Simulation summary

When the intermediate in the aqueous cleavage of the Ti-N bond of Ti(OOH)(OH)2-NHTi(OH)3 (a cluster model of titanium nitride in peroxide) by HF (3 further explicit waters, etchant at 1 mol/L, a path on which the metal first binds the new group; at this point: with the bond whole and a new group other than water on the metal) is calculated with ωB97M-V/SMD//B3LYP-D4, the Ti–N(leaving group) Wiberg bond index is 0.52 and the Ti-F Wiberg bond order (new bond) is 0.61.